crystal & symmetry & case & functional & remark & result \\
\hline
coesite (SiO$_{2}$) & - & (010) in-plane biaxial strain of +1.6%, no out-of-plane cell relaxation & GGA-PBEsol & - & hole effective mass (harmonic mean over directions) 5.003 m_e; elastic strain energy 4.083 meV/atom; avg. in-plane stress (+ = tension) 3.900 GPa \\
In2Ga2GeO8 & C2/m & -3% biaxial strain in the (001) plane & PBEsol+D3 & doubtful & hole effective mass (harmonic mean over directions) 5.464 m_e \\
Rb2GeBr3Cl2I & P1 & - & GGA-PBEsol & - & hole effective mass (harmonic mean over directions) 0.858 m_e; arithmetic mean of the Voigt and Reuss shear moduli 5.07 GPa; E$_{Hill}$ 13.40 GPa; highest Gamma-point phonon wavenumber of the calculated cell 289.7 1/cm; median photon energy hν for optical transitions 5.555 eV; E$_{rel}$ (reference: Cm ordering, 60% unlike pairs) -3.225 meV/atom \\
PbZn6Te7 & R3m & - & r²SCAN & - & hole effective mass (harmonic mean over directions) 0.351 m_e \\
In$_{2}$Al$_{2}$STe$_{3}$ & P3m1 & - & rev-vdW-DF2 & - & hole effective mass (harmonic mean over directions) 0.174 m_e \\
BaCaScNbO$_{6}$ & R3 & in the unit cell of BaSrScNbO$_{6}$ & SOGGA & doubtful & hole effective mass (harmonic mean over directions) 3.259 m_e \\
LiSr2AuO4 & P4/mmm & -2% biaxial strain in the (001) plane & WC & - & hole effective mass (harmonic mean over directions) 1.274 m_e \\
C$_{6}$H$_{6}$O$_{4}$ & P2$_{1}$ & pressurized to 2 GPa & optB88-vdW & doubtful & hole effective mass (harmonic mean over directions) 2.844 m_e \\
YBrClI & P$\bar{1}$ & - & GGA-PBEsol & doubtful & hole effective mass (harmonic mean over directions) 3.351 m_e \\
AlO & Imm2 & -1% biaxial strain in the (010) plane & GGA-PBEsol & - & hole effective mass (harmonic mean over directions) 1.348 m_e; elastic strain energy 2.395 meV/atom; avg. in-plane stress (+ = tension) -2.482 GPa \\
InSiO$_{3}$ & P$\bar{3}$1m & in the unit cell of InGeO$_{3}$ & GGA-PBEsol & - & hole effective mass (harmonic mean over directions) 1.003 m_e; arithmetic mean of the Voigt and Reuss shear moduli 51.68 GPa; E$_{Hill}$ 128.8 GPa; elastic constant C$_{11}$ 191.0 GPa; elastic constant C$_{12}$ 64.23 GPa \\
LiFeBr2I2 & C2 & +0.75% biaxial strain in the (001) plane & HSE & - & hole effective mass (harmonic mean over directions) 2.632 m_e; largest local magnetic moment (spin contribution) 3.962 Bohr magnetons; elastic strain energy 0.116 meV/atom; avg. in-plane stress (+ = tension) 0.070 GPa \\
cubic BiTiBaNaO6 & F-43m & - & BLYP & doubtful & hole effective mass (harmonic mean over directions) 1.377 m_e \\
tin titanium sulfide (Sn$_{2}$TiS$_{6}$) & P$\bar{3}$1m & - & r²SCAN+rVV10 & - & hole effective mass (harmonic mean over directions) 0.676 m_e; arithmetic mean of the Voigt and Reuss shear moduli 21.38 GPa; E$_{Hill}$ 53.56 GPa; elastic constant C$_{11}$ 127.2 GPa; elastic constant C$_{12}$ 39.41 GPa \\
calcium gold phosphide (Ca$_{2}$AuP) & R3m & - & N12 & doubtful & hole effective mass (harmonic mean over directions) 1.217 m_e \\
TaNO & C2/m & - & TASK & doubtful & hole effective mass (harmonic mean over directions) 1.177 m_e \\